DFT results

| Compound | Symmetry | Case | Method | Result |
|---|---|---|---|---|
| Cu2O3 | Cmmm, #65 | nickel incorporated on the copper sublattice (NiCu) (site 2 of 3), site fraction 1/12 | r²SCAN | lattice constant a 7.297 Å; lattice constant b 9.411 Å; lattice constant c 2.861 Å; mean distance from the doped site to its 4 nearest neighbours 1.788 Å; change in volume per atom -0.588 % |
| Sc6IrAg5 | Cmmm | - | r²SCAN | lattice constant a 4.780 Å; lattice constant b 14.40 Å; lattice constant c 6.733 Å; density 7.177 g/cm³; mean distance to the nearest neighbour 2.862 Å; shortest distance between two atoms 2.807 Å |
| ZrSnTe4 | Imma | - | r²SCAN | lattice constant a 7.981 Å; lattice constant b 8.311 Å; lattice constant c 12.15 Å |
| ordered Rb2S0.5Se0.5 | R-3m, #166 | strontium incorporated on the rubidium sublattice (SrRb) (10-fold site), site fraction 1/16 | r²SCAN | lattice constant a 5.605 Å; lattice constant c 27.36 Å; mean distance from the doped site to its 10 nearest neighbours 3.637 Å; change in volume per atom 0.271 % |
| CaMg5Pt6 | Cmmm, #65 | cadmium incorporated on the magnesium sublattice (CdMg) (site 2 of 3), site fraction 1/15 | r²SCAN | lattice constant a 4.261 Å; lattice constant b 12.80 Å; lattice constant c 7.186 Å; mean distance from the doped site to its 12 nearest neighbours 2.908 Å; change in volume per atom 0.427 % |
| lacroixite (NaAlPO4F) | - | silicon incorporated on the phosphorus sublattice (SiP), site fraction 1/4 | HSE | lattice constant a 6.475 Å; lattice constant b 8.321 Å; lattice constant c 6.947 Å; mean distance from the doped site to its 4 nearest neighbours 1.622 Å; change in volume per atom 1.689 % |
| perovskite LaInO3 | - | selenium incorporated on the oxygen sublattice (SeO) (4-fold site), site fraction 1/24 | HSE | lattice constant a 5.917 Å; lattice constant b 8.499 Å; lattice constant c 5.785 Å; mean distance from the doped site to its 4 nearest neighbours 2.674 Å; change in volume per atom 3.940 % |
| V2MoS6 | C2/m, #12 | - | r2SCAN+D3(BJ) | lattice constant a 15.02 Å; lattice constant b 3.184 Å; lattice constant c 7.049 Å; density 4.099 g/cm³; mean distance to the nearest neighbour 2.306 Å; β of the conventional cell 110.3 ° |
| EuPt4In | F-43m, #216 | lanthanum incorporated on the europium sublattice (LaEu), site fraction 1/4 | GGA-PBEsol | lattice constant a 7.595 Å; mean distance from the doped site to its 16 nearest neighbours 3.206 Å; change in volume per atom 0.623 % |
| anti-Th3P4-type Gd4Sb3 | - | phosphorus incorporated on the antimony sublattice (PSb), site fraction 1/12 | GGA-PBEsol | lattice constant a 9.126 Å; mean distance from the doped site to its 8 nearest neighbours 3.044 Å; change in volume per atom -1.768 % |
| Mg3SnSe4 | I-42m, #121 | copper incorporated on the tin sublattice (CuSn), site fraction 1/5 | r²SCAN | lattice constant a 6.062 Å; lattice constant c 12.12 Å; mean distance from the doped site to its 4 nearest neighbours 2.482 Å; change in volume per atom -3.892 % |
| Ta5VC3 | P3m1 | - | r²SCAN | lattice constant a 3.083 Å; lattice constant c 14.59 Å |
| Mn4Co5Ga | P4/mmm, #123 | silicon incorporated on the gallium sublattice (SiGa), site fraction 1/4 | GGA-PBEsol | lattice constant a 2.821 Å; lattice constant c 13.96 Å; mean distance from the doped site to its 8 nearest neighbours 2.403 Å; change in volume per atom -0.396 % |
| Pu5Os3 | C2/c, #15 | lanthanum incorporated on the plutonium sublattice (LaPu) (6-fold site), site fraction 1/20 | GGA-PBEsol | lattice constant a 12.20 Å; lattice constant b 10.49 Å; lattice constant c 5.785 Å; mean distance from the doped site to its 6 nearest neighbours 3.028 Å; change in volume per atom 1.837 % |
| ordered In0.75Ga0.25Se | Cm, #8 | mercury incorporated on the indium sublattice (HgIn) (site 3 of 3), site fraction 1/12 | r2SCAN+D3(BJ) | lattice constant a 7.971 Å; lattice constant b 32.95 Å; lattice constant c 3.968 Å; mean distance from the doped site to its 4 nearest neighbours 2.673 Å; change in volume per atom -0.573 % |
| MgLa2NbO6 | R-3, #148 | - | r²SCAN | lattice constant a 5.754 Å; lattice constant c 13.30 Å |